Task: estimate the r²SCAN result for La12Ru3In2 in I4/mmm.
Answer: average Bader charge of La 0.79 e, average Bader charge of Ru -1.87 e and average Bader charge of In -1.81 e

Q: What does r2SCAN+rVV10 give for Ag2CdSiSe4 in I-42m?
A: The average Bader charge of Ag is 0.33 e, the average Bader charge of Cd is 0.84 e, the average Bader charge of Si is 2.19 e and the average Bader charge of Se is -0.92 e.

Q: What does r²SCAN give for AgAuIn2O4 in P-6m2, no. 187?
A: The average Bader charge of Ag is 0.51 e, the average Bader charge of Au is 0.41 e, the average Bader charge of In is 1.96 e and the average Bader charge of O is -1.21 e.

Q: What does r²SCAN give for Ca3AuIn3Si2 in P-62m?
A: The average Bader charge of Ca is 1.37 e, the average Bader charge of Au is -1.44 e, the average Bader charge of In is 0.05 e and the average Bader charge of Si is -1.41 e.

Q: What does r²SCAN give for Ir3Ge2P2 in P21/c, no. 14?
A: The average Bader charge of Ir is -0.46 e, the average Bader charge of Ge is 0.54 e and the average Bader charge of P is 0.15 e.

Task: estimate the r²SCAN result for Hf4Co in I4/m, no. 87.
Answer: average Bader charge of Hf 0.39 e and average Bader charge of Co -1.55 e

Task: estimate the r2SCAN+rVV10 result for La4RhIrTe2 in P2/m, no. 10.
Answer: average Bader charge of La 1.50 e, average Bader charge of Rh -1.66 e, average Bader charge of Ir -1.83 e and average Bader charge of Te -1.25 e

Q: What does r²SCAN give for AuP2 in C2/c, no. 15?
A: The average Bader charge of Au is -0.05 e and the average Bader charge of P is 0.03 e.